RhSi growth by thermal atomic layer deposition with alternating Rh(acac)3 (first) and Si3H8 (second) exposures on silicon-terminated, (011)-oriented RhSi in the MnP structure (b < a < c), doses: 10 Pa for 2 s then 100 Pa for 10 s, with 5 s purges, acac: acetylacetonate by a mean-field microkinetic model on optB88-vdW//rev-vdW-DF2 (worse than guessing on published processes) (remark: this model missed its lab check; growth from the precursor alone may be false; the model has no sink for the precursor's carbon, so any that stays limits growth; no growth of RhSi, with solid SiO2 favoured; that may be false, as this functional puts deposition too far uphill; not yet steady) => net GPC (Rh, 300 °C) 0.00 atoms/nm², net GPC (Si, 300 °C) 0.0053 atoms/nm²
thermal ALD of rhodium films on Rh(211) from Rh(CH2CHCH2)(CO)2, with O2 as the second reactant, doses: 10 Pa for 2 s then 100 Pa for 10 s, with 5 s purges by a mean-field microkinetic model on optB88-vdW//rev-vdW-DF2 (worse than guessing on published processes) (remark: this model missed its lab check; every site acts as a step edge in the model; the precursor already loosens a ligand as it lands; the model has no sink for the precursor's carbon, so any that stays limits growth; saturation is unsure, as dense layers rebuild the surface; unlimited, CVD-like growth from an endless supply of gas, with solid C favoured) => net GPC (Rh, 400 °C) 34 atoms/nm²